Computed values

r²SCAN+rVV10 gives tetragonal NbI4F in I4/m a density of 5.11 g/cm³ and a crystal binding energy relative to isolated atoms of 3.31 eV/atom.

r²SCAN+rVV10 gives triclinic La6NiBr10 in P-1 a density of 4.82 g/cm³, an energy relative to competing phases of 36 meV per atom and a crystal binding energy relative to isolated atoms of 4.50 eV/atom.

GGA-PBE gives monoclinic nickel(II) metaphosphate in C2 a density of 1.43 g/cm³ and a crystal binding energy relative to isolated atoms of 5.13 eV/atom.

GGA-PBEsol gives Li2Co2GeS5 in C2 a density of 3.33 g/cm³.